According to r2SCAN+SOC, n-type carriers in LaCO₃F (P6̄2m, hexagonal) (remark: The electrons are so heavy that they may hop rather than move in bands, which the calculation assumes) has a thermopower at 600 K for a doping level of 1e+18 cm⁻³ of -863 μV/K, a thermopower at 600 K for a doping level of 1e+19 cm⁻³ of -665 μV/K, a thermopower at 600 K for a doping level of 1e+20 cm⁻³ of -467 μV/K and a thermopower at 600 K for a doping level of 1e+21 cm⁻³ of -269 μV/K. According to HSE06+SOC, electrons in ZnBeS2 (Pmn21) has a thermopower at 600 K for a doping level of 1e+18 cm⁻³ of -512 μV/K, a thermopower at 600 K for a doping level of 1e+19 cm⁻³ of -319 μV/K, a thermopower at 600 K for a doping level of 1e+20 cm⁻³ of -161 μV/K and a thermopower at 600 K for a doping level of 1e+21 cm⁻³ of -55 μV/K. At the HSE06+SOC level, n-type carriers in BiMgK (P4/nmm, tetragonal) shows a thermopower at 600 K for a doping level of 1e+18 cm⁻³ of -252 μV/K and a thermopower at 600 K for a doping level of 1e+19 cm⁻³ of -103 μV/K. At the r2SCAN+SOC level, n-type carriers in Sr₂GeS₄ (P2₁/m, monoclinic) shows a thermopower at 600 K for a doping level of 1e+18 cm⁻³ of -636 μV/K, a thermopower at 600 K for a doping level of 1e+19 cm⁻³ of -439 μV/K, a thermopower at 600 K for a doping level of 1e+20 cm⁻³ of -247 μV/K and a thermopower at 600 K for a doping level of 1e+21 cm⁻³ of -93 μV/K. At the HSE06+SOC level, n-type carriers in Pt₂Sr₃O₆ (C2/c, monoclinic) (remark: The electrons are so heavy that they may hop rather than move in bands, which the calculation assumes) shows a thermopower at 600 K for a doping level of 1e+18 cm⁻³ of -796 μV/K, a thermopower at 600 K for a doping level of 1e+19 cm⁻³ of -598 μV/K, a thermopower at 600 K for a doping level of 1e+20 cm⁻³ of -399 μV/K and a thermopower at 600 K for a doping level of 1e+21 cm⁻³ of -198 μV/K. At the HSE06+SOC level, n-type carriers in TlH₅P₂O₈ (C2/c, monoclinic) shows a thermopower at 600 K for a doping level of 1e+18 cm⁻³ of -718 μV/K, a thermopower at 600 K for a doping level of 1e+19 cm⁻³ of -520 μV/K, a thermopower at 600 K for a doping level of 1e+20 cm⁻³ of -323 μV/K and a thermopower at 600 K for a doping level of 1e+21 cm⁻³ of -136 μV/K. At the HSE06+SOC level, free holes in AlSr₃O₄F (I4/mcm, tetragonal) shows a thermopower at 600 K for a doping level of 1e+18 cm⁻³ of 760 μV/K, a thermopower at 600 K for a doping level of 1e+19 cm⁻³ of 562 μV/K, a thermopower at 600 K for a doping level of 1e+20 cm⁻³ of 364 μV/K and a thermopower at 600 K for a doping level of 1e+21 cm⁻³ of 171 μV/K. At the HSE06+SOC level, n-type carriers in ThNaKF₆ (P3̄, trigonal) shows a thermopower at 600 K for a doping level of 1e+18 cm⁻³ of -676 μV/K, a thermopower at 600 K for a doping level of 1e+19 cm⁻³ of -478 μV/K, a thermopower at 600 K for a doping level of 1e+20 cm⁻³ of -286 μV/K and a thermopower at 600 K for a doping level of 1e+21 cm⁻³ of -125 μV/K. According to HSE06+SOC, holes in AlGeTe (R-3m) has a thermopower at 600 K for a doping level of 1e+18 cm⁻³ of 479 μV/K, a thermopower at 600 K for a doping level of 1e+19 cm⁻³ of 285 μV/K and a thermopower at 600 K for a doping level of 1e+20 cm⁻³ of 119 μV/K. At the r2SCAN+SOC level, free holes in HfNbP₃O₁₂ (R3c, rhombohedral) (remark: The holes are so heavy that they may hop rather than move in bands, which the calculation assumes) shows a thermopower at 600 K for a doping level of 1e+18 cm⁻³ of 804 μV/K, a thermopower at 600 K for a doping level of 1e+19 cm⁻³ of 606 μV/K, a thermopower at 600 K for a doping level of 1e+20 cm⁻³ of 407 μV/K and a thermopower at 600 K for a doping level of 1e+21 cm⁻³ of 208 μV/K. According to r2SCAN+SOC, free holes in BaBF₅ (Pmn2₁, orthorhombic) (remark: The holes are so heavy that they may hop rather than move in bands, which the calculation assumes) has a thermopower at 600 K for a doping level of 1e+18 cm⁻³ of 865 μV/K, a thermopower at 600 K for a doping level of 1e+19 cm⁻³ of 667 μV/K, a thermopower at 600 K for a doping level of 1e+20 cm⁻³ of 468 μV/K and a thermopower at 600 K for a doping level of 1e+21 cm⁻³ of 267 μV/K. At the r2SCAN+SOC level, holes in SrZrSiO5 (C2/c) shows a thermopower at 600 K for a doping level of 1e+18 cm⁻³ of 772 μV/K, a thermopower at 600 K for a doping level of 1e+19 cm⁻³ of 574 μV/K, a thermopower at 600 K for a doping level of 1e+20 cm⁻³ of 376 μV/K and a thermopower at 600 K for a doping level of 1e+21 cm⁻³ of 177 μV/K. At the r2SCAN+SOC level, holes in CsPO2F2 (Pnma) (remark: The holes are so heavy that they may hop rather than move in bands, which the calculation assumes) shows a thermopower at 600 K for a doping level of 1e+18 cm⁻³ of 828 μV/K, a thermopower at 600 K for a doping level of 1e+19 cm⁻³ of 630 μV/K, a thermopower at 600 K for a doping level of 1e+20 cm⁻³ of 431 μV/K and a thermopower at 600 K for a doping level of 1e+21 cm⁻³ of 230 μV/K. According to r2SCAN+SOC, electrons in InNbO3 (R-3) (remark: The undoped crystal's own electrons and holes change the coefficient by 10 μV/K or more up to 10¹⁸ per cm³ at 900 K, and the second set's often at heavier doping and lower temperature too. Those values hang on the gap, and on giving electrons and holes the same relaxation time. r2SCAN usually makes a gap too narrow. HSE06 gives these bands a gap of 1.53 eV) has a thermopower at 600 K for a doping level of 1e+18 cm⁻³ of -774 μV/K, a thermopower at 600 K for a doping level of 1e+19 cm⁻³ of -575 μV/K, a thermopower at 600 K for a doping level of 1e+20 cm⁻³ of -377 μV/K and a thermopower at 600 K for a doping level of 1e+21 cm⁻³ of -178 μV/K. According to r2SCAN+SOC, holes in MgZnTe2 (Pmn21) has a thermopower at 600 K for a doping level of 1e+18 cm⁻³ of 595 μV/K, a thermopower at 600 K for a doping level of 1e+19 cm⁻³ of 398 μV/K, a thermopower at 600 K for a doping level of 1e+20 cm⁻³ of 210 μV/K and a thermopower at 600 K for a doping level of 1e+21 cm⁻³ of 67 μV/K. According to HSE06+SOC, n-type carriers in AlAgTeS (Cc, monoclinic) has a thermopower at 600 K for a doping level of 1e+18 cm⁻³ of -369 μV/K, a thermopower at 600 K for a doping level of 1e+19 cm⁻³ of -183 μV/K and a thermopower at 600 K for a doping level of 1e+20 cm⁻³ of -62 μV/K. At the r2SCAN+SOC level, n-type carriers in K₄RuN₆O₁₂ (R3̄, rhombohedral) (remark: The electrons are so heavy that they may hop rather than move in bands, which the calculation assumes) shows a thermopower at 600 K for a doping level of 1e+18 cm⁻³ of -817 μV/K, a thermopower at 600 K for a doping level of 1e+19 cm⁻³ of -618 μV/K, a thermopower at 600 K for a doping level of 1e+20 cm⁻³ of -420 μV/K and a thermopower at 600 K for a doping level of 1e+21 cm⁻³ of -220 μV/K. At the r2SCAN+SOC level, holes in Cd2TeS (R3m) (remark: The undoped crystal's own electrons and holes change the coefficient by 10 μV/K or more up to 10¹⁹ per cm³ at 600 K and up to 10¹⁹ at 900 K, and the second set's often at heavier doping and lower temperature too. Those values, of which some even have their sign reversed, hang on the gap, and on giving electrons and holes the same relaxation time. r2SCAN usually makes a gap too narrow. HSE06 gives these bands a gap of 0.59 eV) shows a thermopower at 600 K for a doping level of 1e+18 cm⁻³ of 21 μV/K, a thermopower at 600 K for a doping level of 1e+19 cm⁻³ of 283 μV/K, a thermopower at 600 K for a doping level of 1e+20 cm⁻³ of 140 μV/K and a thermopower at 600 K for a doping level of 1e+21 cm⁻³ of 44 μV/K. At the r2SCAN+SOC level, free holes in NbScO₄ (Pnc2, orthorhombic) (remark: The holes are so heavy that they may hop rather than move in bands, which the calculation assumes) shows a thermopower at 600 K for a doping level of 1e+18 cm⁻³ of 840 μV/K, a thermopower at 600 K for a doping level of 1e+19 cm⁻³ of 642 μV/K, a thermopower at 600 K for a doping level of 1e+20 cm⁻³ of 444 μV/K and a thermopower at 600 K for a doping level of 1e+21 cm⁻³ of 248 μV/K. At the r2SCAN+SOC level, free holes in BaInBF₆ (P1, triclinic) (remark: The holes are so heavy that they may hop rather than move in bands, which the calculation assumes) shows a thermopower at 600 K for a doping level of 1e+18 cm⁻³ of 789 μV/K, a thermopower at 600 K for a doping level of 1e+19 cm⁻³ of 590 μV/K, a thermopower at 600 K for a doping level of 1e+20 cm⁻³ of 392 μV/K and a thermopower at 600 K for a doping level of 1e+21 cm⁻³ of 195 μV/K. According to HSE06+SOC, n-type carriers in krieselite (Al₂GeO₄F₂) has a thermopower at 600 K for a doping level of 1e+18 cm⁻³ of -479 μV/K, a thermopower at 600 K for a doping level of 1e+19 cm⁻³ of -284 μV/K and a thermopower at 600 K for a doping level of 1e+20 cm⁻³ of -114 μV/K. According to HSE06+SOC, free holes in NbCu₃Te₃S (R3m, rhombohedral) has a thermopower at 600 K for a doping level of 1e+18 cm⁻³ of 470 μV/K, a thermopower at 600 K for a doping level of 1e+19 cm⁻³ of 276 μV/K, a thermopower at 600 K for a doping level of 1e+20 cm⁻³ of 114 μV/K and a thermopower at 600 K for a doping level of 1e+21 cm⁻³ of 69 μV/K. According to hybrid DFT (HSE06), n-type carriers in BiDyBa₂O₆ (Fm3̄m, cubic) has a thermopower at 600 K for a doping level of 1e+18 cm⁻³ of -563 μV/K, a thermopower at 600 K for a doping level of 1e+19 cm⁻³ of -369 μV/K, a thermopower at 600 K for a doping level of 1e+20 cm⁻³ of -196 μV/K and a thermopower at 600 K for a doping level of 1e+21 cm⁻³ of -66 μV/K. According to r2SCAN+SOC, free holes in ordered ZnTe₀.₅S₀.₅ (P4̄m2, tetragonal) has a thermopower at 600 K for a doping level of 1e+18 cm⁻³ of 516 μV/K, a thermopower at 600 K for a doping level of 1e+19 cm⁻³ of 326 μV/K, a thermopower at 600 K for a doping level of 1e+20 cm⁻³ of 183 μV/K and a thermopower at 600 K for a doping level of 1e+21 cm⁻³ of 110 μV/K.